r2SCAN+rVV10 gives C$_{13}$H$_{5}$F$_{5}$O$_{2}$ (#4) an electrons per atom (filled shells, F 2p) of 5.2 and a band centre from the valence band top (filled shells, F 2p) of -6.81 eV.
r2SCAN gives HfZn$_{2}$Ge$_{2}$ (#63) an electrons per atom (filled shells, Ge 4p) of 3.0 and a band centre from the Fermi level (filled shells, Ge 4p) of -3.93 eV.
r2SCAN predicts that Ca8Ir2Cu (Cm) has an electrons per atom (filled shells, Ir 5d) of 8.9, a band centre from the Fermi level (filled shells, Ir 5d) of -1.93 eV, an electrons per atom (filled shells, Cu 3d) of 9.9 and a band centre from the Fermi level (filled shells, Cu 3d) of -2.66 eV.
r2SCAN+U predicts that Li2MnF5 (C2/c) has an electrons per atom (filled shells, Mn 3d) of 4.8, a band centre from the valence band top (filled shells, Mn 3d) of -3.44 eV, an electrons per atom (filled shells, F 2p) of 5.7 and a band centre from the valence band top (filled shells, F 2p) of -3.53 eV.
r2SCAN predicts that LaCu$_{4}$In (#216) has an electrons per atom (filled shells, La 5d) of 2.6, a band centre from the valence band top (filled shells, La 5d) of -3.12 eV, an electrons per atom (filled shells, La 4f) of 0.2, a band centre from the valence band top (filled shells, La 4f) of -1.93 eV, an electrons per atom (filled shells, Cu 3d) of 9.7 and a band centre from the valence band top (filled shells, Cu 3d) of -3.09 eV.
r2SCAN predicts that PtCrPaO6 (P-31c) has an electrons per atom (filled shells, Pa 5f) of 1.6, a band centre from the valence band top (filled shells, Pa 5f) of -2.49 eV, an electrons per atom (filled shells, O 2p) of 4.7 and a band centre from the valence band top (filled shells, O 2p) of -3.41 eV.
r2SCAN predicts that GdTa3O9 (P-1) has an electrons per atom (filled shells, Gd 5d) of 1.1, a band centre from the valence band top (filled shells, Gd 5d) of -2.77 eV, an electrons per atom (filled shells, Gd 4f) of 7.1, a band centre from the valence band top (filled shells, Gd 4f) of -2.58 eV, an electrons per atom (filled shells, Ta 5d) of 2.3 and a band centre from the valence band top (filled shells, Ta 5d) of -3.77 eV.
r2SCAN predicts that BiZnF5 (P21/c) has an electrons per atom (filled shells, F 2p) of 5.7 and a band centre from the valence band top (filled shells, F 2p) of -2.60 eV.
r2SCAN+rVV10 predicts that CaY$_{6}$Te$_{8}$ (#225) has an electrons per atom (filled shells, Y 4d) of 2.2, an electrons per atom (filled shells, Te 5s) of 1.7, a band centre from the Fermi level (filled shells, Te 5s) of -12.45 eV, an electrons per atom (filled shells, Te 5p) of 4.6 and a band centre from the Fermi level (filled shells, Te 5p) of -4.09 eV.
r2SCAN gives Sc2RhGa5 (I4/mmm) an electrons per atom (filled shells, Sc 3d) of 2.0, a band centre from the Fermi level (filled shells, Sc 3d) of -2.32 eV, an electrons per atom (filled shells, Rh 4d) of 8.4, a band centre from the Fermi level (filled shells, Rh 4d) of -2.44 eV, an electrons per atom (filled shells, Ga 4s) of 1.1 and a band centre from the Fermi level (filled shells, Ga 4s) of -6.58 eV.
r2SCAN gives RuRh$_{5}$Al$_{6}$ (#71) an electrons per atom (filled shells, Ru 4d) of 7.7, a band centre from the Fermi level (filled shells, Ru 4d) of -2.64 eV, an electrons per atom (filled shells, Rh 4d) of 8.5, a band centre from the Fermi level (filled shells, Rh 4d) of -3.32 eV, an electrons per atom (filled shells, Al 3p) of 2.0 and a band centre from the Fermi level (filled shells, Al 3p) of -4.54 eV.
r2SCAN predicts that Ba$_{3}$Ag$_{2}$Ge$_{4}$ (#12) has an electrons per atom (filled shells, Ba 5p) of 6.0, a band centre from the Fermi level (filled shells, Ba 5p) of -13.70 eV, an electrons per atom (filled shells, Ag 4d) of 9.8, a band centre from the Fermi level (filled shells, Ag 4d) of -4.99 eV, an electrons per atom (filled shells, Ge 4s) of 1.6 and a band centre from the Fermi level (filled shells, Ge 4s) of -8.22 eV.